DFT results

tetragonal Ba2ZnN2(001) deposited on cubic Si(100) | r²SCAN+rVV10 | shortest nearest-neighbor distance across the interface 1.64 angstrom | interface dipole barrier -3.04 eV
Pnma TiSi(001) on F-43m CdSe(110) | r²SCAN+rVV10 | shortest nearest-neighbor distance across the interface 2.45 angstrom | interface dipole barrier -0.628 eV
P4/mbm Mo3B2(201) on Fm-3m NiO(100) | r²SCAN+rVV10 | shortest nearest-neighbor distance across the interface 2.12 angstrom | interface dipole barrier 1.01 eV
cubic Fe(110) deposited on tetragonal CuInTe2(110), coincidence cell 2 | r²SCAN+rVV10 | shortest nearest-neighbor distance across the interface 2.51 angstrom | interface dipole barrier 0.291 eV
P4/mmm TiAlN2(001) [rock salt (100)] on Fm-3m Mg2Si(111) | r²SCAN+rVV10 | shortest nearest-neighbor distance across the interface 2.24 angstrom | interface dipole barrier -1.09 eV
hexagonal SrAg5(0001) deposited on cubic ZnGa2O4(111) | r²SCAN+rVV10 | shortest nearest-neighbor distance across the interface 2.31 angstrom | interface dipole barrier 0.849 eV
cubic TmNiSb(110) deposited on rhombohedral BiAlO3(11-20) | r²SCAN+rVV10 | shortest nearest-neighbor distance across the interface 2.08 angstrom
orthorhombic CuSe2(010) deposited on hexagonal LiNbO2(0001) | r²SCAN+rVV10 | shortest nearest-neighbor distance across the interface 2.46 angstrom | interface dipole barrier 3.56 eV
Pm-3m ZrIr3(111) on Fdd2 PtF4(010), fit 2 | r²SCAN+rVV10 | shortest nearest-neighbor distance across the interface 1.93 angstrom | interface dipole barrier -4.08 eV
cubic YH2(110) deposited on tetragonal AgInTe2(110) | r²SCAN+rVV10 | shortest nearest-neighbor distance across the interface 1.90 angstrom | interface dipole barrier -2.49 eV
hexagonal YGa2(0001) deposited on hexagonal BN(0001) | r²SCAN+rVV10 | shortest nearest-neighbor distance across the interface 2.76 angstrom | interface dipole barrier 1.27 eV
cubic ScSb(100) deposited on tetragonal BaWO4(001) | r²SCAN+rVV10 | shortest nearest-neighbor distance across the interface 2.12 angstrom | interface dipole barrier 1.16 eV
cubic ThRh3(110) deposited on hexagonal SrCuAs(10-12) | r²SCAN+rVV10 | shortest nearest-neighbor distance across the interface 2.40 angstrom | interface dipole barrier 1.03 eV
cubic TiN(100) deposited on tetragonal MgSiAs2(101), coincidence cell 2 | r²SCAN+rVV10 | shortest nearest-neighbor distance across the interface 2.20 angstrom | interface dipole barrier -1.60 eV
Fm-3m CoSi2(110) on P63mc AlN(11-20) | r²SCAN+rVV10 | shortest nearest-neighbor distance across the interface 1.82 angstrom | interface dipole barrier 1.29 eV
P42/mnm IrO2(110) on Fm-3m Mg2Sn(110) | r²SCAN+rVV10 | shortest nearest-neighbor distance across the interface 1.94 angstrom | interface dipole barrier 2.30 eV